Fe$_{8}$Ga [Immm]
functional: PET-OMat-S (machine-learned potential)
volume: 11.7 Å³/atom

NaBeAs [P63/mmc], Sr substituting for Na, 1 in 8
functional: GGA-PBEsol
calculated widest gap near the Fermi level: 0.968 eV
calculated gap between filled and empty levels: 0.000 eV

SiTe [Cmc2$_{1}$], two-dimensional structure, number of layers: 2
functional: LDA
cleavage energy: 0.27 J/m2

RaMn2O3 [C2/m], Fe substituting for Mn, 1 in 12
functional: r²SCAN
calculated widest gap near the Fermi level: 0.728 eV
calculated gap between filled and empty levels: 0.558 eV

Lu5Si3 [P63/mcm], neutral Si vacancy, 32-atom cell
functional: r2SCAN+D3(BJ)+SOC
density of states within about 0.4 eV of the Fermi level: 0.544 states/eV per atom

P$_{2}$S$_{7}$ [P-1], neutral S-site vacancy (V$_{S}$) (site 1 of 7), calculated in a cell of 36 atoms
functional: TPSSh
calculated widest gap near the Fermi level: 2.530 eV
calculated gap between filled and empty levels: 2.530 eV

WMn$_{2}$Si [P4/mmm]
functional: SCAN+rVV10
calculated gap between filled and empty levels: 0.000 eV

La$_{8}$Sb$_{2}$SeS$_{5}$ [Fmmm]
functional: GGA-PBEsol
formation energy: -1.90 eV/atom

In4Ga3PAs6 [P1], neutral As-on-Ga antisite (site 3 of 3), 28-atom cell
functional: BLYP
calculated gap between filled and empty levels: 0.053 eV

Be$_{3}$Se$_{2}$S [C2/m]
functional: r2SCAN+D3(BJ)
bulk modulus: 39 GPa

Ni3Ti-type TiPd$_{3}$, Hf replacing Ti (Hf$_{Ti}$) (site 1 of 2), 1 in every 12 substituted
functional: GGA-PBEsol
density of states within about 0.4 eV of the Fermi level: 0.473 states/eV per atom

Zr$_{5}$TaGe$_{4}$ [P4/m], neutral Zr-site vacancy (V$_{Zr}$) (4-fold site), calculated in a cell of 30 atoms
functional: vdW-DF-C09
density of states within about 0.4 eV of the Fermi level: 0.581 states/eV per atom